Calculated properties

gas-phase dissociation ZnEt(SiMe3) → ZnEt + SiMe3 / PBE0-D3(BJ)//ωB97X-D3(BJ) (remark: not checked against measurements) / ΔE_diss(0 K) 2.71 eV
isolated slab with 8 metal-atom layers built from bulk ferroelectric Pca21 Hf0.5Zr0.5O2 in the (011) orientation, spontaneous polarization along c, Hf and Zr on alternating atomic planes, 2:1 F-for-O exchange, 3 O replaced per 37 Å² of each surface / r2SCAN+rVV10 (remark: not checked against measurements) / cation interlayer relaxation Δd_7,8 vs. bulk (counted from the P+ surface) 4.9 %
amorphous organosilicate dielectric (SiCOH) averaging 0.67 methyl groups per silicon atom (simulated as Si27C18O45H54), one Xe atom, saddle point at a single cell's diffusion bottleneck, whose center is 1.54 Å from the closest atom of the guest-free glass, closest contact d(Xe–H) = 2.90 Å / r2SCAN+rVV10 (remark: the glass is a bond-switching model) / maximum guest harmonic frequency in the frozen-host approximation 90 cm^-1 / 2nd largest harmonic wavenumber of the guest species with the host immobilized 60 cm^-1
adsorbate-free Rh(111), intact adsorbed Zr(NMe2)4, surface coverage 1.01 nm⁻² / r2SCAN on r2SCAN+rVV10 geometries / WF after adsorption 3.35 eV
clean tungsten (110) surface, reaction HfCl4 → HfCl3* + Cl* at a full inhibitor layer of trimethylamine (bound by NMe3 → C3H8N* + ½ H2; 3.4 per nm²), 10 Pa gas pressure, 1.48 nm² cell / transition-state theory on rev-vdW-DF2//r2SCAN+rVV10 (remark: not checked against measurements; from a constrained structure, not a true saddle; the inhibitors move aside, over an unknown barrier; the product can fall back, so it assumes a further step that takes 1 s; the top may be a constrained point on the way into the layer; with estimated vibrations) / base-10 logarithm of the per-site net rate in s⁻¹ at 150 °C, assuming no competing reactions -5.5 / base-10 logarithm of the per-site net rate in s⁻¹ at 250 °C, assuming no competing reactions -7.1 / base-10 logarithm of the per-site net rate in s⁻¹ at 350 °C, assuming no competing reactions -8.2
Mo(cyclo[CCHCHCHCH]) adsorbed on Mo(111) / optB88-vdW//rev-vdW-DF2 (remark: the same calculation in rev-vdW-DF2 missed its lab check) / E_form (ref. Mo(s), CH4(g), H2(g)) 4.20 eV
short-circuited metal-ferroelectric-metal stack of orthorhombic Pca2_1 Hf0.5Zr0.5O2(001) with SrO-terminated SrVO3(001) on both sides, 8 cation planes thick, ordered alloy, cubic perovskite SrVO3 strained to fit the film, abrupt single-domain model, polarization counted from cubic fluorite, planes counted from the interface that the polarization points away from / r2SCAN+rVV10 (remark: not checked against measurements; the electrode is strained by up to 6.8%) / LDOS at EF (cation plane 1) 0.0019 per eV per cation / LDOS at EF (cation plane 2) 6.5e-05 per eV per cation / LDOS at EF (cation plane 3) 3.6e-06 per eV per cation / LDOS at EF (cation plane 4) 5.3e-07 per eV per cation / LDOS at EF (cation plane 5) 3.2e-06 per eV per cation / LDOS at EF (cation plane 6) 4.3e-05 per eV per cation
gas-phase dissociation GaH2(NHtBu) → GaH(NHtBu) + H / PBE0-D3(BJ)//ωB97X-D3(BJ) (remark: not checked against measurements) / ΔE_diss(0 K) 3.31 eV
decomposition of chemisorbed or physisorbed CH2CHCCH to surface-bound CHCHCCH and H on Co/Si-terminated CoSi2(110) / rev-vdW-DF2 (remark: this method missed its lab check) / activation barrier relative to the adsorbed reactant 0.71 eV / transition-state level on the energy profile, with the gas-phase reactant as zero -2.08 eV
the reaction Ru(dmpd)* + H* → Ru* + Hdmpd* on Ru(10-11), Hdmpd: 2,4-dimethyl-1,3-pentadiene, dmpd: 2,4-dimethylpentadienyl / r2SCAN+rVV10//rev-vdW-DF2 (remark: the same calculation in rev-vdW-DF2 missed its lab check; close to its periodic image, so may depend on the cell's size; the saddle is only one stage's, and another may be higher; DFT didn't follow the whole path; an earlier saddle may be higher) / activation energy relative to the separately adsorbed reactants 1.52 eV
V_O defect in a stack of m-ZrO2(010) sandwiched between TiN(001) electrodes, with added O at an areal density of 5.5 nm⁻², interface 1, m-ZrO2 side, 9.3 Å from the electrode's surface plane, site bonded to 3 Zr, 9.2×10¹³ /cm² / hybrid DFT (HSE06) (remark: one site in one model; a lone defect's would differ; not checked against measurements) / formation energy with EF at the electrode Fermi level, relative to O2 molecules 5.92 eV / ΔE_scav for this O taking an inner N site of the electrode, with the N displaced towards or into the interface, negative if favorable 5.00 eV / scavenging energy for moving this site's O into an existing N vacancy in the electrode (negative = favourable) 1.47 eV / ΔE for O transfer from this site to the nearest interface (negative = exothermic) 3.99 eV
YAg2In (Fm-3m), r2SCAN structure / hybrid DFT (HSE06) / average Fermi velocity 8.72 ×10⁵ m/s
t-ZrO2, rhodium incorporated on the zirconium sublattice / r2SCAN with HSE06 band edges / zero-phonon line for electron capture in charge state 0 2.96 eV / relaxation energy E_rel (electron capture, initial charge 0) 0.86 eV / mean phonon energy ħω for electron capture at q = 0 76 meV / lower bound on the Huang–Rhys factor S for electron capture in charge state 0 11.3 / classical energy barrier to non-radiative electron capture by the defect in charge state 0 1.28 eV / full width at half maximum of the emission band at 300 K for electron capture at charge 0 0.64 eV
gaseous VBr, name: vanadium monobromide / PBE0-D3(BJ)//ωB97X-D3(BJ) (remark: not checked against measurements) / AIE 7.44 eV / EA (vertical) 0.96 eV
tetragonal (P42/nmc) Hf0.5Zr0.5O2 with Ge on 6.25% of the cation sites, clamped to the polar phase's (111) plane at +1% biaxial strain, in its own lowest orientation, one quasi-random Hf15Zr15Ge2O64 cell / DFT (r2SCAN) (remark: not checked against measurements; the tetragonal cell is distorted, and is tetragonal only on average) / minimum pseudocubic lattice parameter 5.052 Å / pseudocubic lattice parameter bpc, with apc ≤ bpc ≤ cpc 5.112 Å / longest pseudocubic lattice constant 5.237 Å
gas-phase ligand exchange between Ga(CH3)3 and BCl3 to form Ga(CH3)2Cl and BCl2CH3 / transition-state theory with Eckart tunneling on ωB97M-V//ωB97X-D3(BJ) (remark: not checked against measurements) / log10 of the per-collision reaction probability at 100 °C in the high-pressure limit -8.6 / log10 of the per-collision reaction probability at 200 °C in the high-pressure limit -7.9 / log10 of the per-collision reaction probability at 300 °C in the high-pressure limit -7.4 / log10 of the per-collision reaction probability at 400 °C in the high-pressure limit -7.0